Calculated properties

Calculations on Ga-on-Hf substitutional defect near the amorphous HfO₂/amorphous InGaZn₄O₇ heterointerface (6-coordinated site (all O) in amorphous HfO₂, 6.0 Å away from interface 2) with HISS (remark: one site in one model; shallow levels aren't counted) yield a lowest-formation-energy charge state with the Fermi level at the valence band edge of amorphous InGaZn₄O₇ of 3 e and a q(E_F = E_CBM), a-InGaZn₄O₇ of -1 e. With PBE0-D3(BJ)/SMD//B3LYP-D4, we obtain for the breaking of the Zn-S bond in a cluster model of ZnS, Zn(OH)(H₂O)₂-SH, on reaction with HCl in the aqueous phase (microsolvated by 3 additional H2O, c(preassociated etchant) = 1 mol/L, entering ligand first adds to the metal center) (remark: this method missed its lab check; the metal has fewer neighbors than in many solids, so may react far more easily than its film; the metal may hold too few waters; ωB97M-V's barriers on metals are below measured ones) an overall free-energy barrier ΔG‡ (25 °C, largest climb from the reactants or any earlier minimum) of 64.7 kJ mol⁻¹ and a log₁₀(k_TST/s⁻¹) per bond (25 °C, [preassociated etchant] = 1 M) of 1.5. With DFT (PBEsol), we obtain for the band of the bend of CH bonded to two C and Cu (the 7th highest in wavenumber of 8 such; 2 modes per cell) at the reacting site after the step RuCp2 → Ru(C5H5)* + C5H5* on bare (111)-oriented Cu (cell area 0.9 nm²) (remark: not checked against measurements; the product may have lower forms) an infrared intensity I_⊥ (per cell, field perpendicular to the surface plane) of 20 km/mol. With RPBE//rev-vdW-DF2, we obtain for Si₂Cl₆ decomposition (Si₂Cl₆* → 2 SiCl₃*) on Si-terminated TaSi₂(10-12) predosed with 6.5 CH₃ per nm² (surface cell area 1.53 nm²) (remark: the surface itself rearranges; the barrier may be too low, as DFT didn't follow the whole path) an E_TS relative to the gas-phase reactant of 2.83 eV. Calculations on the H-decorated V_P near the interface of In₀.₅Ga₀.₅As grown pseudomorphically on InP(001) (2.3 Å deep in InP, measured from interface 1) with TASK (remark: one site in one model; one charge is only metastable; the same calculation in HSE06 missed its lab check) yield a +1/0 trap level above the In₀.₅Ga₀.₅As valence band edge of -0.12 eV, a 0/-1 trap level above the In₀.₅Ga₀.₅As valence band edge of 0.95 eV, a 0/-2 trap level above the In₀.₅Ga₀.₅As valence band edge of 0.96 eV and a -1/-2 trap level above the In₀.₅Ga₀.₅As valence band edge of 0.98 eV. Calculations on the reaction MoH(Cp)* → MoH* + (Cp)* on Mo/Si-terminated tetragonal MoSi2(110) with harmonic transition-state theory on RPBE//rev-vdW-DF2 (remark: the saddle has no imaginary mode on a rigid slab) yield a lg(k_fwd/s⁻¹) at 200 °C of -16.7, a lg(k_fwd/s⁻¹) at 300 °C of -11.4, a lg(k_fwd/s⁻¹) at 400 °C of -7.6 and a log10 of the reverse rate constant in s⁻¹ at 300 °C, per site at unit coverages of 11.3. With r2SCAN+rVV10, we obtain for the reaction SiH2I2 → SiH2I* + I* (dissociative adsorption) on bare Si(100), with buckled dimers (p(2×2)) (1.18 nm² cell) (remark: not checked against measurements) an energy change on reactant adsorption (adsorbed minus separated) of -0.83 eV and a product energy relative to the isolated reactants of -3.03 eV. With B3LYP-D4/C-PCM, we obtain for the aqueous cleavage of the Si-O bond of Si(NH2)3-OSiH3 (a cluster model of silicon oxynitride) by HF with H3PO4 (3 further explicit waters, etchant at 1 mol/L, its parts already together, associative path) (remark: this method missed its lab check; probably overstates the barrier, as another protonated group would leave first; a deeper minimum may come first, from which it would be higher) a free energy rise between the two structures that determine the ωB97M-V barrier (25 °C) of 92.3 kJ mol⁻¹. With DFT (r2SCAN), we obtain for an Al_{Ti}-N_{O} pair in anatase (TiO₂) (charge +4, C1 symmetry, local vibrational mode: the 3rd highest of 4) (remark: its lab check passed, but had no case like this; the structure may be metastable in r2SCAN; may lie within the host's longitudinal optical band) a harmonic ¹⁴N → ¹⁵N isotope shift for the defect N atom of -3.7 1/cm. With binary-encounter-Bethe (BEB) theory on G0W0 levels//ωB97X-D3(BJ), we obtain for gaseous PHF2 (name: difluorophosphine) (remark: not checked against measurements) a Maxwellian electron-impact ionization rate coefficient at T_e = 2 eV of 6.3e-17 m³/s, a Maxwellian electron-impact ionization rate coefficient at T_e = 3 eV of 6e-16 m³/s, a Maxwellian electron-impact ionization rate coefficient at T_e = 5 eV of 4.7e-15 m³/s and a Maxwellian electron-impact ionization rate coefficient at T_e = 10 eV of 2.9e-14 m³/s. With PBEsol on r2SCAN geometries, we obtain for interstitial Sb in TaC (space group Fm-3m) (remark: not checked against measurements; it pushes an atom of C off its site) an E_sol(Sb) vs. bulk Sb of 12.98 eV. With r2SCAN+rVV10, we obtain for a single Cu adatom on Al(111) with Ge in a quarter of its top layer (remark: this method missed its lab check on metal adatoms; the adatom is metastable, as it's lower once it enters or rearranges the surface; the added element's arrangement is assumed) an adsorption energy relative to the free atom (negative = bound) of -3.087 eV. With HSE06-D3(BJ)//r2SCAN+rVV10, we obtain for the ligand transfer F* + AlCl3 → Cl* + AlFCl2, which hands Cl to a top Mg atom (originally bonded to 5 F) on MgF2(110) (1.58 nm² cell) (remark: not checked against measurements) an energy of the most stable bound state found, relative to the separated reactants of -2.70 eV. With harmonic transition-state theory on r2SCAN+rVV10//rev-vdW-DF2, we obtain for the reaction (CH3)2NNH2* → N(CH3)2* + NH2* on Mo(110) precovered with 1.8 CH2CHCHCH2 per nm² (1.12 nm² cell) (remark: the same calculation in rev-vdW-DF2 missed its lab check on clean surfaces' barriers; the layer has a lower arrangement that the search missed; any barrier to entering the layer is left out; may be too fast, as any rise to the separated fragments isn't counted) a log10 of the reactive uptake coefficient at 300 °C, excluding site blocking by the layer of 0.0. With DD-PBE0 on HSE06 geometries, we obtain for C on O's site next to Y on Al's site in alpha-Al2O3 (space group R-3c) (charge +3, spin 1/2, about C1 symmetry, nucleus: O with 1 C at 1.40 Å and 3 Al at 1.94 to 2.11 Å, 1.4 Å from the atom with the most spin) an isotropic ¹⁷O HFCC of -12.7 MHz, an anisotropic ¹⁷O hyperfine coupling constant b (A∥ = a + 2b) of -16.0 MHz, an electric quadrupole interaction constant eQV_zz/h of O-17 of -7.59 MHz and a site spin magnetisation (Voronoi-cell integration) of 0.084 electrons. Calculations on CH₃CH₂I* → CH₃CHI* + H* on Ru(0001) already carrying 2.0 × 10¹⁴ CH₂CHCHCH₂/cm² (surface cell area 1.02 nm²) with RPBE//rev-vdW-DF2 (remark: not checked against measurements; an adsorbed state may be short-lived) yield a reaction energy relative to isolated adsorbed species, without coadsorbate interactions of 1.58 eV. Calculations on C trapped at a vacancy of Nb in NbSi2 (space group P6222) (C next to 4 Si, including the vacancy's formation, C taken from CH4 with release of H2, removed Nb referred to the pure element) with PBEsol on rescaled r2SCAN geometries (remark: not checked against measurements) yield a dissolution energy neglecting zero-point vibrations of 7.05 eV and an energy of dissolution (r2SCAN ZPVE included) of 6.49 eV. With PBEsol ΔSCF on HSE06 geometries, we obtain for an added N atom (bonded to 1 H at 1.00 Å, 1 Ga at 1.88 Å, 1 Al at 1.90 Å and 1 Zn at 1.95 Å; 0.4 Å into the amorphous Al2O3 from the interface) at an O vacancy with added NH (charge 0; at the interface) in a stack of amorphous Al₂O₃ film on amorphous InGaZn₄O₇ (remark: atoms' shifts narrowly missed their lab check; one small model of the interface; includes a wider rearrangement of the stack; atoms move off their sites) a core-level N 1s binding energy (on a scale that puts the mean O 1s line of the amorphous Al2O3 at 531 eV, calibrated to one measured line of each element) of 397.46 eV. Calculations on an In atom (bonded to 5 O; 3.26 Å from the defect) at an O vacancy (charge +2; the missing O was bonded to 1 In and 3 Zn; nearest metals Zn at 2.1 Å, Zn at 2.1 Å, In at 2.5 Å, Zn at 2.8 Å and In at 3.3 Å) in amorphous In-Zn-O with In:Zn = 1:3 with LAK on r2SCAN geometries (remark: such values missed their lab check, which had only other elements; a learned potential made the glass) yield a ¹¹⁵In NQCC (C_Q) of -87 MHz. With ωB97M-V/SMD//B3LYP-D4, we obtain for the first transition state in the aqueous oxidation of the Si-Si bond of SiH(OSiH3)2-SiH3 (a cluster model of silicon's native oxide) by H2O2 with F⁻ (3 further explicit waters, etchant at 1 mol/L, its parts already together, multistep oxidation; at this point: Si-O forms and H transfer) a Si–Si(leaving group) Wiberg bond index of 0.92, an intrinsic atomic orbital (IAO) charge on the Si center of 1.18 e, a net atomic charge of the leaving Si from IAO population analysis of 0.33 e and a forming-bond Si–O Wiberg index of 0.34. Calculations on monoclinic (P21/c) ZrO2 with Ca on 6.25% of the cation sites and Nb on 12.5% of the cation sites (stress-free, one quasi-random Zr26Nb4Ca2O64 cell) with DFT (LDA) (remark: not checked against measurements) yield a calculated bandgap energy (counting any defect levels) of 3.1 eV. Calculations on S diffusion along the coincidence interface of Ru(0001) with Ti-terminated TiN(111) (near-coincidence 16:13 cell, rotated through 13.9°, TiN layer under 0.3% and 0.3% in-plane strain) with DFT (r2SCAN) (remark: this method missed its lab check; an idealized interface) yield a substitutional S energy relative to the most stable S site there of 0.00 eV, a relative energy of the substitutional S–vacancy pair on Ru sites, referenced to the most stable S state there of 0.78 eV and a S interstitial(cy) energy relative to the S ground-state configuration there of 1.24 eV. With HSE06 on r2SCAN geometries, we obtain for a Ga atom (bonded to 4 O; 3.91 Å from the defect) (the higher in coupling of 2 such) at interstitial H (charge -1; as H on metal; nearest metals Ga at 1.6 Å, Ga at 1.7 Å, Ga at 2.8 Å, Ga at 3.0 Å and Ga at 3.1 Å) in amorphous Ga-Zn oxide (Ga:Zn = 5:1) (remark: such values missed their lab check; a learned potential made the glass; usually not the lowest form at this charge) a C_Q(⁷¹Ga) of 24.3 MHz. With HISS, we obtain for P on Si's site next to interstitial H in α-quartz SiO2 (space group P3221) (net spin 1 μB at charge +1 and 0 μB at charge 0, in a metastable form at charge 0) (remark: it has rearranged away from the named sites; one charge is never the lowest (negative U); such values missed their lab check) a structural relaxation energy of the q = +1 state from the atomic positions of the q = 0 state of 1.93 eV and a structural relaxation energy of the q = 0 state from the atomic positions of the q = +1 state of 2.17 eV. With DD-PBE0 on r2SCAN geometries, we obtain for an additional zirconium atom in the amorphous HfO₂ matrix (lowest-energy site per supercell, averaged over supercells) (remark: not checked against measurements; a learned potential made the glass; charge or spin leaves the guest in some cells) an ε(+3/+4) − E_v of 4.28 eV and an ε(0/+1) − E_v of 4.90 eV. With HSE06 ΔSCF on r2SCAN+rVV10 geometries, we obtain for a surface Hf atom (bonded to 6 O, and to F of the adsorbate; 1.5 Å below the adsorbate-free surface's top heavy atom) beside reacted SiMe3F (split into C3H9Si (on O) and F (on Hf)) on hydroxylated m-HfO₂(-111) with terminal and bridging OH coverages of 2.3 and 2.3 nm⁻² (surface coverage 0.76 nm⁻²) (remark: its lab check passed, but had no case like this; its calibration, in a metal, may not carry over; other products may be lower; less sure for a transition metal in a compound) a BE(Hf 4f7/2) relative to E_vac of the surface prior to adsorption (single-line experimental calibration) of 21.44 eV. Calculations on B on Ga's site next to Cd on Ga's site in wurtzite GaN (space group P63mc) (in its lowest form at each charge) with DFT (r2SCAN) (remark: not checked against measurements) yield a relaxation volume in charge state -1 with the Fermi level at the valence band maximum of -4.9 Å³, a relaxation volume ΔV_rel of the -1 charge state, Fermi energy at the conduction band edge of -10.6 Å³, a dΔE_f/dε for (001) in-plane biaxial strain (positive in tension), q = -1, ε_F = 0 at the VBM of 110 meV/%, a dE_f/dε for uniaxial stress ∥ [100] (ε > 0 in tension, q = -1, E_F = E_VBM, min. over orientations) of 14 meV/% and a max. dE_f/dε over orientations (uniaxial stress ∥ [100], tensile ε > 0, q = -1, E_F = E_VBM) of 52 meV/%. With PW6B95-D3(BJ)//ωB97X-D3(BJ), we obtain for the product complex of the gas-phase protolysis Ru(CH2CHCH2)2(cod) + CH3OH → Ru(CH2CHCH2)(CH3O)(cod) + CH3CHCH2 (singlet; cod: 1,5-cyclooctadiene) (remark: not checked against measurements) a ΔH(298 K) relative to separated reactants of 30.8 kJ mol⁻¹. Calculations on O-site vacancy in amorphous quaternary In–Si–Zn–O, In:Si:Zn = 3:1:2 (avg. over sites) with DD-PBE0 (remark: a learned potential made the glass; not checked against measurements; in r2SCAN it would probably ionise first at most sites; a larger cell would probably lower r2SCAN's barrier at most sites) yield a lowest single-hop migration barrier of the vacancy in charge state 0 of 1.75 eV. With r2SCAN+rVV10 on rescaled r2SCAN geometries, we obtain for interstitial N diffusion in CoSi (space group #198) (remark: not checked against measurements) a migration energy for three-dimensional diffusion excluding zero-point energy of 1.06 eV and a 3D diffusion barrier with r2SCAN zero-point correction of 1.00 eV. Calculations on gaseous Zr(OMe)4(PH3) (name: tetramethoxo(phosphine)zirconium) with ωB97M-V//ωB97X-D3(BJ) yield an O 2p character of the vertically ionized orbital of 59 %, a P 3p character of the vertically ionized orbital of 18 %, a H 1s character of the vertically ionized orbital of 12 %, a P 3s character of the vertically ionized orbital of 5 % and an RMS radius of the vertically ionized orbital of 2.5 angstrom. Calculations on the reaction Ni(C2H5)Cl* → Ni(C2H4)Cl* + H* on Al-terminated Ni2Al3(10-11) with RPBE//rev-vdW-DF2 (remark: the barrier may be too low, as DFT didn't follow the whole path) yield an energy barrier for the surface reaction from the adsorbed initial state of 0.40 eV.